First-principles data

[r2SCAN molecular dynamics] Si(111) with an on-top H monolayer (one per top Si) in which Br replaces H at an areal density of 7.8 nm⁻², recoil ejection of Br from the surface, individual trajectory of bromine recoiling perpendicularly outward from the very top of the slab, initial kinetic energy 4.803 eV, 1 Br–Si bond to the surface, 0 K, 1.15 nm² cell: Br restoring force (t = 16.26 fs) = 2.36 eV/Å, Br restoring force (t = 35.26 fs) = 2.16 eV/Å, Br restoring force (t = 54.24 fs) = 1.89 eV/Å, Br restoring force (t = 82.06 fs) = 1.01 eV/Å, Br restoring force (t = 117.83 fs) = 0.43 eV/Å